Calculations on monoclinic ordered GeS0.25Se0.75 in Pm with rev-vdW-DF2 yield a heat of formation of -0.3 eV atom⁻¹. With DFT (r2SCAN), we obtain for orthorhombic TaVO5 in Cmmm a heat of formation of -2.5 eV atom⁻¹. Calculations on cubic Zn2Ta2O7 in Fd-3m with RPBE (remark: doubtful: it includes the strain energy of another functional's geometry) yield a heat of formation of -2.1 eV atom⁻¹. Calculations on monoclinic In3Hg5O4 in Cm with DFT (r2SCAN) (remark: doubtful: it includes the strain energy of another functional's geometry) yield a heat of formation of -0.3 eV atom⁻¹.